We ran r2SCAN on hexagonal Ti6CoGa2 (P-62m, no. 189) and found that its largest spin moment within a sphere is 0.65 μB.
We ran r2SCAN+rVV10 on NH4(H3PO4)(H2PO4) (P21/c) and found that its nearest neighbours (H–O) is 1.00 Å, its nearest neighbours (N–H) is 1.02 Å and its nearest neighbours (P–O) is 1.51 Å.
When monoclinic C2H4O (P21/c, no. 14) is calculated with r2SCAN+rVV10, the energy above hull is 363 meV/atom, the cohesive energy is 4.13 eV/atom and the density is 1.27 g/cm³.
When triclinic BaCu2SiSeS3 (P1, no. 1) is calculated with r2SCAN, the distance to the next valence band is 0.42 eV.